First-principles data

optB86b-vdW on r²SCAN geometries gives Rh dissolved in platinum dialuminide (Fm-3m, #225) (rich limits set by the pure elements or spontaneous vacancies, ignoring other compounds) (remark: the same calculation in r2SCAN missed its lab check) a Pt-rich equilibrium activation enthalpy of diffusion via V_Al, with its most stable site as the zero of energy of 2.08 eV and a Q (V_Al mechanism, equilibrium, Al-rich, from the most stable site) of 6.71 eV.

RPBE on r²SCAN geometries predicts that dissolved K in Al3Sc (Pm-3m) (rich limits set by the pure elements or spontaneous vacancies, ignoring other compounds) (remark: the same calculation in r2SCAN missed its lab check) has a Q (V_Al mechanism, equilibrium, Al-rich, from the most stable site) of 4.05 eV and a Sc-rich equilibrium activation enthalpy of diffusion via V_Al, with its most stable site as the zero of energy of 1.54 eV.

PBEsol on r²SCAN geometries gives Cu dissolved in ScAl (Pm-3m, #221) (rich limits set by the pure elements or spontaneous vacancies, ignoring other compounds) (remark: the same calculation in r2SCAN missed its lab check; this route is in doubt) a Sc-rich equilibrium activation enthalpy of diffusion via V_Al, with its most stable site as the zero of energy of 3.22 eV and a Q (V_Al mechanism, equilibrium, Al-rich, from the most stable site) of 4.68 eV.

PBEsol on r²SCAN geometries gives Cr dissolved in titanium trialuminide (I4/mmm, #139) (rich limits set by the pure elements or spontaneous vacancies, ignoring other compounds) (remark: the same calculation in r2SCAN missed its lab check; this route is in doubt) a Ti-rich equilibrium activation enthalpy of diffusion via V_Al, with its most stable site as the zero of energy of 2.70 eV and a Q (V_Al mechanism, equilibrium, Al-rich, from the most stable site) of 5.26 eV.

RPBE on r²SCAN geometries gives La dissolved in copper dialuminide (I4/mcm, #140) (rich limits set by the pure elements or spontaneous vacancies, ignoring other compounds) (remark: the same calculation in r2SCAN missed its lab check; this route is in doubt) a Cu-rich equilibrium activation enthalpy of diffusion via V_Al, with its most stable site as the zero of energy of 1.53 eV and a Q (V_Al mechanism, equilibrium, Al-rich, from the most stable site) of 1.76 eV.

PBEsol on r²SCAN geometries predicts that Cu dissolved in gold dialuminide (Fm-3m, #225) (rich limits set by the pure elements or spontaneous vacancies, ignoring other compounds) (remark: the same calculation in r2SCAN missed its lab check; this route is in doubt) has an Au-rich equilibrium activation enthalpy of diffusion via V_Al, with its most stable site as the zero of energy of 2.15 eV and a Q (V_Al mechanism, equilibrium, Al-rich, from the most stable site) of 4.28 eV.

RPBE on r²SCAN geometries gives Ti dissolved in rhodium aluminide (Pm-3m, #221) (rich limits set by the pure elements or spontaneous vacancies, ignoring other compounds) (remark: the same calculation in r2SCAN missed its lab check) a Rh-rich equilibrium activation enthalpy of diffusion via V_Al, with its most stable site as the zero of energy of 2.47 eV and a Q (V_Al mechanism, equilibrium, Al-rich, from the most stable site) of 4.05 eV.